Simulation summary

At the HSE level, pyrite-type zinc diselenide (110) (9.0 Å film) shows an electron affinity χ of 4.0 eV.